Simulation summary

## ZnFe3 in Cmmm
r2SCAN results
44 component of the elastic stiffness tensor in Voigt notation: 28.2 GPa
55 component of the elastic stiffness tensor in Voigt notation: 108 GPa
66 component of the elastic stiffness tensor in Voigt notation: 113 GPa

## Cs2LaNdSe4 in P2/m
HSE06 results
remark: 4f levels left out
theoretical min. direct gap: 2.73 eV